orthorhombic Os₃Sn₄O₁₄ (space group Pmn2₁) by r²SCAN -> net spin moment 0.00 μB/atom
monoclinic Zn₃Cu₂SiS₆ (space group Cm) by HSE -> net spin moment 0.00 μB/atom
orthorhombic Al₅W₃B (space group Cmcm) by r²SCAN -> net spin moment 0.00 μB/atom
orthorhombic SnCdCu₂Te₂Se₂ (space group Fmm2) by r2SCAN+rVV10 -> net spin moment 0.00 μB/atom
orthorhombic Nb₂BaO₆ (space group Fddd) by HSE -> net spin moment 0.00 μB/atom
monoclinic AlNi₈Y₇F₄₀ (space group P2) by r2SCAN+U -> net spin moment 0.00 μB/atom
hexagonal Au₂Ti₃C₂ (space group P6₃mc) by r²SCAN -> net spin moment 0.00 μB/atom
monoclinic Al₂₄SnGe₄TcO₄₈ (space group Cm) by r²SCAN (remark: the magnetic order is undecided) -> net spin moment 0.04 μB/atom